## triclinic FeHfNS2 (space group P-1, triclinic)
r2SCAN+rVV10 results
net magnetization: 0.0 Bohr magnetons per atom

## triclinic La2NiInO6 (space group P-1, triclinic)
r2SCAN+U results
remark: the magnetic order is undecided
net magnetization: 0.1 Bohr magnetons per atom

## tetragonal FeCoAl3 (space group P4mm, tetragonal)
r2SCAN results
net magnetization: 0.0 Bohr magnetons per atom

## rhombohedral InRuO4 (space group R-3m, rhombohedral)
r2SCAN results
remark: the magnetic order is undecided
net magnetization: 0.2 Bohr magnetons per atom

## trigonal CuMgNiCoSe4 (space group P3m1, trigonal)
r2SCAN+rVV10 results
net magnetization: 0.0 Bohr magnetons per atom

## orthorhombic GeTc2O6 (space group Pbcn, orthorhombic)
HSE06 results
net magnetization: 0.0 Bohr magnetons per atom

## tetragonal Sc3Ga2 (space group I4/mmm, tetragonal)
r2SCAN results
remark: the magnetic order is undecided
net magnetization: 0.3 Bohr magnetons per atom

## trigonal YIn3N4 (space group P3m1, trigonal)
r2SCAN results
net magnetization: 0.0 Bohr magnetons per atom

## Co4NiIr5 (space group P2/m)
r2SCAN results
net magnetization: 1.0 Bohr magnetons per atom

## monoclinic vanadium(II) oxide (space group C2/m, monoclinic)
r2SCAN results
net magnetization: 0.0 Bohr magnetons per atom

## hexagonal MgVMo3N6 (space group P6322, hexagonal)
r2SCAN results
remark: the magnetic order is undecided
net magnetization: 0.0 Bohr magnetons per atom

## BaZnO (space group P3m1)
r2SCAN results
net magnetization: 0.0 Bohr magnetons per atom

## trigonal Li3YMn2Zr2N6 (space group P3m1, trigonal)
r2SCAN results
net magnetization: 0.0 Bohr magnetons per atom

## hexagonal Na2FeRh3O7 (space group P63/mmc, hexagonal)
r2SCAN+U results
remark: the magnetic order is undecided
net magnetization: 0.0 Bohr magnetons per atom

## monoclinic ErYO2(SeO4) (space group Cc, monoclinic)
r2SCAN+rVV10 results
remark: 4f moments left out
net magnetization: 0.0 Bohr magnetons per atom

## triclinic NaLiCuOF2 (space group P-1, triclinic)
r2SCAN results
net magnetization: 0.0 Bohr magnetons per atom